DFT results

Crystal	Case	Functional	Remark	Result
amorphous SiO2 with 4.1 OH per nm²	tricarbonyl(trimethylenemethane)ruthenium adsorbed on a full inhibitor layer of phenol (bound by phenol + OH* → C6H5O* + H2O; 4.1 per nm²), 1.45 nm² cell	transition-state theory on HSE06-D3(BJ)//r2SCAN+rVV10	not checked against measurements; one patch of a glass that a learned potential made; the slab has a lower form; with estimated vibrations	log10(k_des/s⁻¹) for molecular desorption at 150 °C 12.4
NH2/H-terminated Si(100)-(2×1) (one of each per dimer, all NH2 on the same side of the dimer row)	tricarbonyl(trimethylenemethane)ruthenium adsorbed on a full inhibitor layer of butanethiol (bound by BuSH + NH2* → C4H9S* + NH3; 3.4 per nm²), 1.18 nm² cell	transition-state theory on optB88-vdW//r2SCAN+rVV10	not checked against measurements; with estimated vibrations	log10(k_des/s⁻¹) for molecular desorption at 150 °C 11.6; log10(k_des/s⁻¹) for molecular desorption at 250 °C 12.7
amorphous MoO3 with 4.1 OH per nm² (a model of molybdenum's native oxide), carrying the product of O-H* + Ru(C6H6)(chd) → O-Ru(C6H6)(chd·H)*	H2 adsorbed, 1.46 nm² cell	transition-state theory on HSE06-D3(BJ)//r2SCAN+rVV10	not checked against measurements; one patch of a glass that a learned potential made; the precursor's own reaction is doubtful	log10(k_des/s⁻¹) for molecular desorption at 150 °C 12.8; log10(k_des/s⁻¹) for molecular desorption at 250 °C 12.9; log10(k_des/s⁻¹) for molecular desorption at 350 °C 13.0; log10(k_des/s⁻¹) for molecular desorption at 450 °C 13.1
bare tungsten(110)	bis(ethylbenzene)molybdenum adsorbed on a full inhibitor layer of butanethiol (bound by BuSH → C4H9S* + ½ H2; 6.1 per nm²), less one molecule per cell,, 1.48 nm² cell	transition-state theory on r2SCAN+rVV10	not checked against measurements; a structure isn't fully relaxed; the reference layer relaxed to a lower form; with estimated vibrations	log10(k_des/s⁻¹) for molecular desorption at 150 °C 12.4
bare copper(111)	tetrakis(dimethylamido)hafnium adsorbed on a full inhibitor layer of butyltrihydroxysilane (bound by Si(nBu)(OH)3 → SiC4H11O3* + ½ H2; 5.4 per nm²), 1.48 nm² cell	transition-state theory on optB88-vdW//r2SCAN+rVV10	not checked against measurements; the reference layer relaxed to a lower form; with estimated vibrations	log10(k_des/s⁻¹) for molecular desorption at 150 °C 11.9
bare TiN(100) slab	inhibitor layer of pinacolborane (bound by HBpin → HBpin*), 1.78 nm² cell, 0.6 molecules per nm²	transition-state theory on r2SCAN+rVV10	this method missed its lab check on layers' densities and losses; its electronic state is in doubt	log10(k_des/s⁻¹) for molecular desorption at 150 °C -1.7; log10(k_des/s⁻¹) for molecular desorption at 250 °C 2.2; log10(k_des/s⁻¹) for molecular desorption at 350 °C 4.8; log10(k_des/s⁻¹) for molecular desorption at 450 °C 6.6
β-Si3N4(0001) covered with Cl (6.0 nm⁻²) and NH (6.0 nm⁻²)	(cyclopentadienyl)tris(dimethylamido)hafnium adsorbed, 1.50 nm² cell	transition-state theory on ωB97M-V//r2SCAN+rVV10	not checked against measurements	log10(k_des/s⁻¹) for molecular desorption at 150 °C 11.4; log10(k_des/s⁻¹) for molecular desorption at 250 °C 12.8
bare ruthenium(0001)	dicobalt hexacarbonyl tert-butylacetylene adsorbed on a full inhibitor layer of (dimethylamino)trimethylsilane (bound by SiMe3(NMe2) → SiC5H14N* + ½ H2; 1.9 per nm²), 1.57 nm² cell	transition-state theory on r2SCAN+rVV10	not checked against measurements; it binds more strongly between the inhibitors; with estimated vibrations	log10(k_des/s⁻¹) for molecular desorption at 150 °C 12.2